Within GGA-PBEsol, monoclinic ZrTiH4 (C2/m, No. 12) is found to have a density of states at the Fermi level of 0.310 states/eV per atom.

tetragonal HfZr3N4 (P4/mmm, No. 123) (+2.4% equibiaxial strain in (001), other strain components zero) was studied in GGA-PBE, where its density of states at the Fermi level equals 0.333 states/eV per atom and its mean in-plane stress, positive in tension equals 13.01 GPa.

Within r²SCAN, Fe2CoPd (P4/mmm) is found to have a density of states at the Fermi level of 0.358 states/eV per atom, a mean Fermi velocity of 5.814 10⁵ m/s, a spin polarisation near the Fermi level of -29.35 % and a largest spin moment on one atom of 3.112 μB.

Within BLYP, SrSc2NbO6 (R32) (at 6 GPa) is found to have a density of states at the Fermi level of 0.642 states/eV per atom.

Within revTPSS, cubic Laves phase ZrV2 is found to have a density of states at the Fermi level of 2.066 states/eV per atom.

Within LDA, hexagonal CaGa2 (P6/mmm, No. 191) (input structure in space group P6/mmm) is found to have a density of states at the Fermi level of 0.438 states/eV per atom and a mean Fermi velocity of 7.072 10⁵ m/s.

Within RPBE, rhombohedral MnPd (R-3m, No. 166) (remark: not the ground state) is found to have a density of states at the Fermi level of 0.768 states/eV per atom, a spin polarisation near the Fermi level of -59.39 %, a largest spin moment on one atom of 3.853 μB and an energy relative to the CsCl type structure of 161.0 meV/atom. Experimentally, MnPd (P4/mmm) has an ordered moment of 4.4 μB (for Mn, neutron diffraction).

Within GGA-PBE, tetragonal Fe2CoNi (P4/mmm, No. 123) (-2.25% [100] uniaxial strain, lateral dimensions fixed) is found to have a density of states at the Fermi level of 1.173 states/eV per atom, a mean Fermi velocity of 2.886 10⁵ m/s, a spin polarisation near the Fermi level of -23.96 % and a largest spin moment on one atom of 2.471 μB.

Within r²SCAN, CuZnGaSb2 (Pmmm) (remark: doubtful) is found to have a density of states at the Fermi level of 0.432 states/eV per atom.

B1 cadmium(II) telluride (+1% biaxial strain parallel to (001)) was studied in GGA-PBE (remark: doubtful), where its density of states at the Fermi level equals 0.526 states/eV per atom.

Within GGA-PBE, hexagonal titanium(III) nitride (TiN) (P63/mmc, No. 194) is found to have a density of states at the Fermi level of 0.576 states/eV per atom.

cubic CaGa5 (F-43m, No. 216) was studied in GGA-PBEsol, where its density of states at the Fermi level equals 0.595 states/eV per atom.

Within WC, monoclinic Al3Sn (C2/m, No. 12) is found to have a density of states at the Fermi level of 0.435 states/eV per atom and a mean Fermi velocity of 11.16 10⁵ m/s.

tetragonal KYCr2O6 (P4/mmm, No. 123) (constrained to the RbYCr2O6 lattice) was studied in GGA-PBE, where its density of states at the Fermi level equals 0.333 states/eV per atom, its spin polarisation near the Fermi level equals 100 % and its largest spin moment on one atom equals 1.590 μB.

cubic RuSi2 (Fm-3m, No. 225) (constrained to the NiSi2 lattice) was studied in optB88-vdW, where its density of states at the Fermi level equals 0.710 states/eV per atom and its mean Fermi velocity equals 5.745 10⁵ m/s.

Within AM05, trigonal Zr4In2BO (P-3m1, No. 164) (constrained to the Ti4In2BO lattice) is found to have a density of states at the Fermi level of 0.491 states/eV per atom.